DFT results

Calculations on an O atom (bonded to 3 Ga and 1 Zn; 2.63 Å from the defect) at interstitial H (charge -1; as a hydroxyl; nearest metals Ga at 2.3 Å, Ga at 2.4 Å, Zn at 2.4 Å, In at 2.6 Å and Zn at 2.7 Å) in amorphous InGaZnO4 (a-InGaZnO4) with LAK on r2SCAN geometries (remark: such values missed their lab check; a learned potential made the glass; it may ionize in a larger cell; metals trap two of the electrons, and in HSE06 such forms are almost never as stable as charge +1; includes a lasting rearrangement of the glass) yield a ¹⁷O quadrupole coupling constant (C_Q) of 3.71 MHz.